Calculated properties

[r²SCAN+rVV10] freestanding ZrO₂ membrane with (111) faces and 6 cation layers, derived from the polar oIII polymorph (Pca2_1), polar axis c, with 1 × (OH⁻ added on the positive face and H⁺ added on the negative face), doped with 1 Ge for Zr per 46 Å² cell, dopants in the outermost cation layer at the polarization's positive face (remark: this method missed its lab check): Ge segregation energy relative to the film center, negative when favorable = -0.646 eV per Ge